Computed values

bare β-Ga2O3(010), O atom (bonded to C, and to Ga of the surface; O-C 1.17 Å, O-surface Ga 2.17 Å) of intact adsorbed Mo(CO)6, coverage 0.73 per nm² | r²SCAN ΔSCF on r²SCAN+rVV10 geometries (remark: its lab check passed, but had no case like this; the surface is metastable, as it has a lower form) | core-level O 1s binding energy (from the vacuum level of the adsorbate-free surface, calibrated to one measured line) 539.60 eV | core-level O 1s binding-energy shift (relative to the substrate's own line) 3.26 eV | initial-state part of the O 1s shift (relative to the substrate's own line) 3.18 eV | final-state (screening) part of the O 1s shift (relative to the substrate's own line) 0.08 eV
hydroxylated alpha-phase Al2O3 (0001) with 15.3 × 10¹⁴ bridging OH groups per cm², surface O atom (bonded to H and 2 Al, and to Ga of the adsorbate; 0.1 Å above the adsorbate-free surface's top heavy atom) beside the adsorbed product of the step O-H* + O-GaMe2* → (O)2GaMe* + CH4 (earlier: GaMe3 binds at O-H and loses Me as CH4), coverage 0.73 per nm² | HSE06 ΔSCF on r²SCAN+rVV10 geometries (remark: its lab check passed, but had no case like this; the product may have lower forms) | core-level O 1s binding energy (from the vacuum level of the adsorbate-free surface, calibrated to one measured line) 536.92 eV | core-level O 1s binding-energy shift (relative to the substrate's own line) 2.76 eV
amorphous Ta2O5 with 4.7 OH per nm², surface O atom (bonded to 2 Ta, and to Ti of the adsorbate; 2.9 Å below the adsorbate-free surface's top heavy atom) beside the adsorbed product of the step O-Ti(NMe2)3* + H2O → O-Ti(NMe2)2(OH)* + HNMe2 (earlier: Ti(NMe2)4 binds at O-H and loses NMe2 as HNMe2), coverage 0.79 per nm² | PBEsol ΔSCF on r²SCAN+rVV10 geometries (remark: its lab check passed, but had no case like this; one small patch, and a learned potential made the glass; the surface is metastable, as it has a lower form; the product may have lower forms) | core-level O 1s binding energy (from the vacuum level of the adsorbate-free surface, calibrated to one measured line) 535.22 eV | core-level O 1s binding-energy shift (relative to the substrate's own line) -0.12 eV
pristine monoclinic ZrO2(-111), surface O atom (bonded to 2 Zr, and to Co of the adsorbate; level with the adsorbate-free surface's top heavy atom) beside reacted dicobalt hexacarbonyl tert-butylacetylene (rearranged), coverage 0.75 per nm² | PBEsol ΔSCF on r²SCAN+rVV10 geometries (remark: its lab check passed, but had no case like this; other products may be lower) | core-level O 1s binding energy (from the vacuum level of the adsorbate-free surface, calibrated to one measured line) 534.97 eV | core-level O 1s binding-energy shift (relative to the substrate's own line) -0.37 eV
fluorinated monoclinic HfO2(001) surface with 7.6 bridging F atoms per nm², surface O atom (bonded to 2 Hf, and to B of the adsorbate; 0.1 Å below the adsorbate-free surface's top heavy atom) beside intact adsorbed BCl3, coverage 0.95 per nm² | PBEsol ΔSCF on r²SCAN+rVV10 geometries (remark: its lab check passed, but had no case like this; one of several forms of this termination; the surface is metastable, as it has a lower form; partly dissociated, with a bond stretched by over 18%) | core-level O 1s binding energy (from the vacuum level of the adsorbate-free surface, calibrated to one measured line) 537.23 eV | core-level O 1s binding-energy shift (relative to the substrate's own line) 0.72 eV
OH/H-terminated Si0.5Ge0.5(100) (OH on Si and H on Ge of each dimer, alternating sides along the row), surface O atom (bonded to H and Si, and to Al of the adsorbate; level with the adsorbate-free surface's top heavy atom) beside intact adsorbed AlCl3, coverage 0.82 per nm² | PBEsol ΔSCF on r²SCAN+rVV10 geometries (remark: its lab check passed, but had no case like this; one random arrangement of the alloy) | core-level O 1s binding energy (from the vacuum level of the adsorbate-free surface, calibrated to one measured line) 538.15 eV
α-cristobalite SiO2 (101) with silanol number α_OH = 4.9 nm⁻² (single silanols), surface O atom (bonded to H and Si, and to Zr of the adsorbate; 0.1 Å above the adsorbate-free surface's top heavy atom) beside the adsorbed product of the step O-Zr(NMe2)3* + O → O-Zr(NMe2)2(NMeCH2)* + OH (earlier: Zr(NMe2)4 binds at O-H and loses NMe2 as HNMe2), coverage 0.61 per nm² | r²SCAN ΔSCF on r²SCAN+rVV10 geometries (remark: its lab check passed, but had no case like this; the product may have lower forms) | core-level O 1s binding energy (from the vacuum level of the adsorbate-free surface, calibrated to one measured line) 538.93 eV | core-level O 1s binding-energy shift (relative to the substrate's own line) 0.96 eV | initial-state part of the O 1s shift (relative to the substrate's own line) 0.82 eV | final-state (screening) part of the O 1s shift (relative to the substrate's own line) 0.14 eV
pristine hexagonal La2O3(0001), O atom (bonded to H and C, and to La of the surface; donating an H bond to O) of intact adsorbed acetylacetone (enol), coverage 0.83 per nm² | PBEsol ΔSCF on r²SCAN+rVV10 geometries (remark: its lab check passed, but had no case like this; at best metastable, as a reacted form is lower; a little less sure, as it converged slowly) | core-level O 1s binding energy (from the vacuum level of the adsorbate-free surface, calibrated to one measured line) 536.73 eV
amorphous Si2N2O with surface densities of 1.7 NH2, 3.4 OH and 3.4 NH per nm², O atom (in O2; bonded to O; accepting an H bond from N) of reacted O3 (split into O2 (on Si) and H2NO (with NH2 from the slab, with no bond to the surface)), coverage 0.85 per nm² | HSE06 ΔSCF on r²SCAN+rVV10 geometries (remark: its lab check passed, but had no case like this; one small patch, and a learned potential made the glass; the surface is metastable, as it has a lower form; other products may be lower; less sure, as electrons probably drifted into a level that the hole pulls down) | core-level O 1s binding energy (from the vacuum level of the adsorbate-free surface, calibrated to one measured line) 536.91 eV | core-level O 1s binding-energy shift (relative to the substrate's own line) 0.59 eV
hydroxylated bixbyite In2O3(111), with 3.4 bridging OH per nm², O atom (bonded to C, and to In of the surface) of intact adsorbed HCOOH, coverage 0.56 per nm² | r²SCAN ΔSCF on r²SCAN+rVV10 geometries (remark: at best metastable, as a reacted form is lower) | core-level O 1s binding energy (from the vacuum level of the adsorbate-free surface, calibrated to one measured line) 535.09 eV | core-level O 1s binding-energy shift (relative to the substrate's own line) 1.22 eV | initial-state part of the O 1s shift (relative to the substrate's own line) 0.05 eV | final-state (screening) part of the O 1s shift (relative to the substrate's own line) 1.17 eV
monoclinic ZrO2(010) slab contacted on both sides by TiN(001), with a surplus of 5.5 O atoms nm⁻², added O atom (bonded to 3 Zr at 2.08 to 2.10 Å; 4.3 Å into the monoclinic ZrO2(010) from the electrode's outer plane) at interstitial O (4.3 Å into the monoclinic ZrO2(010) from the electrode's outer plane) in a stack | r²SCAN ΔSCF (remark: atoms' shifts narrowly missed their lab check; one small model of the interface; includes a wider rearrangement of the stack; the oxide's binding energies are probably too high) | core-level O 1s binding energy (from the Fermi level, calibrated to one measured line) 530.47 eV
amorphous SiO2 between Ru(0001) electrodes with 1.1 more O per nm², O atom (bonded to 1 Nb at 1.98 Å and 3 Ru at 2.14 to 2.20 Å; bonded to the added Nb; 1.5 Å outside the electrode's outer plane) at Nb on Si's site (2.5 Å into the amorphous SiO2 from the electrode's outer plane) in a stack | PBEsol ΔSCF on r²SCAN geometries (remark: atoms' shifts narrowly missed their lab check; one small model of the interface; the oxide's binding energies are probably too high) | core-level O 1s binding energy (from the Fermi level, calibrated to one measured line) 530.73 eV
Ru(0001) surface with a 1/4 ML p(2×2) oxygen adlayer in hcp hollow sites, surface O atom (bonded to 3 Ru, and to Hf of the adsorbate; 0.1 Å above the adsorbate-free surface's top heavy atom) beside intact adsorbed Hf(NEt2)4, coverage 0.57 per nm² | RPBE ΔSCF on r²SCAN+rVV10 geometries (remark: its lab check passed, but had no case like this) | core-level O 1s binding energy (from the Fermi level, calibrated to one measured line) 530.46 eV
hydroxyl-terminated wurtzite ZnO(0001) with bridging OH at a surface density of 5.6 nm⁻², surface O atom (bonded to H and Zn; accepting an H bond from O; 0.6 Å above the adsorbate-free surface's top heavy atom) beside intact adsorbed Si2H6, coverage 0.92 per nm² | PBEsol ΔSCF on r²SCAN+rVV10 geometries (remark: its lab check passed, but had no case like this; the slab has an unscreened polarization field; the slab's own field lowers the top's lines by roughly 0.2 eV against the substrate's; at best metastable, as a reacted form is lower; a bond of the surface opens) | core-level O 1s binding energy (from the vacuum level of the adsorbate-free surface, calibrated to one measured line) 534.37 eV | core-level O 1s binding-energy shift (relative to the substrate's own line) 0.85 eV
bare Cu(110), O atom (in C6H5CoO; bonded to C) of the adsorbed product of the step CoCp(CO)2 → Co(C5H5)(CO)* + CO*, coverage 0.93 per nm² | RPBE ΔSCF on r²SCAN+rVV10 geometries (remark: its lab check passed, but had no case like this; the product may have lower forms) | core-level O 1s binding energy (from the Fermi level, calibrated to one measured line) 531.20 eV
orthorhombic Hf0.5Zr0.5O2 capacitor with TiN(111) electrodes, O atom (bonded to 2 Ti at 2.14 to 2.33 Å and 3 Zr at 2.22 to 2.37 Å; 2.4 Å from the defect's centre; 1.5 Å outside the electrode's outer plane that the polarization points towards) at a Ti vacancy (in the electrode's outer plane that the polarization points towards) in a stack | LAK ΔSCF on r²SCAN geometries (remark: atoms' shifts narrowly missed their lab check; one small model of the interface; atoms move off their sites; the stack's own moments are left out; the oxide's binding energies are probably too high) | core-level O 1s binding energy (from the Fermi level, calibrated to one measured line) 531.25 eV